r2SCAN+rVV10 predicts that monoclinic C6H2Cl4 (P21/c) has a formation energy from the elements of -0.11 eV atom⁻¹.
DFT-r2SCAN predicts that hexagonal SnTaS2 (P63/mmc) has an electric field gradient V_zz at Sn of 16.4 ×10²¹ V/m², an asymmetry parameter of the electric field gradient at Sn of 0.00, an electric field gradient V_zz at Ta of -9.93 ×10²¹ V/m², an asymmetry parameter of the electric field gradient at Ta of 0.00, a magnitude of e²qQ/h at the Ta site of 761 MHz and a highest nuclear quadrupole resonance frequency of tantalum of 163 MHz.
DFT-r2SCAN predicts that monoclinic Ba4Ga2Al3 (C2/m) has an atomic volume of 32.6 Å³/atom.
DFT-r2SCAN gives ScZr2Rh3 (P4/mmm) an average QTAIM atomic volume of Sc of 10.4 Å^3, an average QTAIM atomic volume of Zr of 13.4 Å^3 and an average QTAIM atomic volume of Rh of 22.3 Å^3.
DFT-r2SCAN gives hexagonal MnAu12Zn3 (P-6m2) a Mn spin moment magnitude (with SOC) of 4.38 μB.
DFT-r2SCAN predicts that hexagonal LuTa7O19 (P-6c2) has a formation energy from the elements of -3.18 eV atom⁻¹.
r2SCAN+rVV10 shifted to the HSE06 gap gives Cs2NdTbS4 (P-3m1) a n(E ⊥ c) at 589 nm of 2.31 and a n (E ∥ c, λ = 589 nm) of 2.23.
DFT-r2SCAN predicts that monoclinic ZrTiO4 (zirconium titanate) (P21/c) has a hole band mass in a direction inclined at 15° to [001] of 2.0 m0, a b-axis hole mass m_h,b of 2.4 m0 and a m* of holes at 15° from the normal to (100) of 2.9 m0.
r2SCAN+U+rVV10 gives triclinic K2PbCrCl6 (P-1) an average electron effective mass of 6.00 m0.
r2SCAN+rVV10 gives BaLaCuTeSe2 (Pnma) an occupied Cu 3d band center relative to the valence band maximum of -1.85 eV, a 5s orbital population per Te atom (occupied states) of 1.7, an occupied Te 5s band center relative to the valence band maximum of -10.46 eV, a 5p orbital population per Te atom (occupied states) of 4.9, an occupied Te 5p band center relative to the valence band maximum of -2.11 eV and a 4p orbital population per Se atom (occupied states) of 4.9.
DFT-r2SCAN gives monoclinic NiIr3 (C2/m) a Ni spin moment magnitude (with SOC) of 0.65 μB, an Ir spin moment magnitude (with SOC) of 0.12 μB and a net spin moment with SOC of 0.96 μB per formula unit.
DFT-r2SCAN gives hexagonal CrIr3 (P63/mmc) a Fermi-level density of states g(E_F) in the presence of SOC of 0.71 per eV per atom and an E_coh (SOC) of 5.87 eV atom⁻¹.